Mg₂HgS₃ (No. 43), (010) surface by DFT-r2SCAN → ionization potential 6.52 eV
holmium orthochromite (No. 62), (121) surface by r²SCAN+U (remark: 4f levels left out) → ionization potential 5.36 eV
TbCu₃Te₃ (No. 58), (101) surface by DFT-r2SCAN (remark: 4f levels left out) → ionization potential 4.75 eV
AgCdGaTe₃ (No. 20), (110) surface by r²SCAN+rVV10 → ionization potential 5.22 eV
dittmarite-type KMnPO₄·H₂O, (010) surface by r²SCAN+U → ionization potential 3.83 eV
SrCu₂GeS₄ (No. 121), (001) surface by r²SCAN+rVV10 → ionization potential 5.30 eV
Ba4Sn3O10 (Cmce), (010) surface by DFT-r2SCAN → ionization potential 4.47 eV
Sr₅Mn₅O₁₃ (No. 83), (110) surface by r²SCAN+rVV10 → ionization potential 3.34 eV
indium orthovanadate (No. 82), (100) surface by r²SCAN+rVV10 → ionization potential 8.15 eV
10H-carborundum (No. 156), (11-20) surface by r²SCAN+rVV10 → ionization potential 5.62 eV; vs experiment: SiC (phase not stated): ionisation energy = 6.46 eV (p-type; sum of electron affinity and band gap)
SnC6P2H18Cl4 (P21/c), (100) surface by r²SCAN+rVV10 → ionization potential 6.43 eV
iron orthotantalate (No. 109), (100) surface by DFT-r2SCAN → ionization potential 7.20 eV
LiMgVO₄ (No. 63), (010) surface by DFT-r2SCAN → ionization potential 8.01 eV
CsZn4As3 (P4/mmm), (001) surface by DFT-r2SCAN → ionization potential 1.37 eV
wurtzite-derived Mg₂SbN₃, (100) surface by r²SCAN+rVV10 → ionization potential 5.07 eV
Gd₃LuTa₁₂O₃₆ (No. 8), (010) surface by DFT-r2SCAN → ionization potential 6.79 eV
Cs10AsNS8Cl4 (Imm2), (110) surface by DFT-r2SCAN → ionization potential 3.91 eV
CaP2O6 (P21/c), (001) surface by DFT-r2SCAN → ionization potential 8.54 eV
CNSOF₅ (No. 62), (001) surface by r²SCAN+rVV10 → ionization potential 8.21 eV
siliceous ferrierite (silicon(IV) oxide) (No. 71), (001) surface by DFT-r2SCAN → ionization potential 5.75 eV; vs experiment: SiO2 (amorphous): ionisation energy = 9.4 eV
SrPt₄P₆ (No. 15), (010) surface by DFT-r2SCAN → ionization potential 4.43 eV
Sc₃Ga₅O₁₂ (No. 2), (110) surface by DFT-r2SCAN → ionization potential 6.84 eV
CuIn3P2Te2 (P-4m2), (001) surface by DFT-r2SCAN → ionization potential 5.66 eV
BaZnAsF (P4/nmm), (102) surface by DFT-r2SCAN → ionization potential 3.39 eV
Sr2ZnGe2O7 (P-421m), (101) surface by DFT-r2SCAN → ionization potential 5.76 eV
LiCuCl4 (P21/c), (001) surface by r²SCAN+rVV10 → ionization potential 7.94 eV
double perovskite Cs2BiCuCl6 (Fm-3m), (111) surface by r²SCAN+rVV10 → ionization potential 4.56 eV
Ge2As2Te5 (P-3m1), (0001) surface by r²SCAN+rVV10 → ionization potential 4.87 eV
HgCdSe₂ (No. 115), (001) surface by r²SCAN+rVV10 → ionization potential 5.86 eV
tetraphosphorus tetrasulfide (No. 14), (021) surface by r²SCAN+rVV10 → ionization potential 5.80 eV
Na₂MgBr₂Cl₂ (No. 65), (201) surface by r²SCAN+rVV10 → ionization potential 6.95 eV
actinium mononitride (No. 186), (11-20) surface by r²SCAN+rVV10 → ionization potential 1.86 eV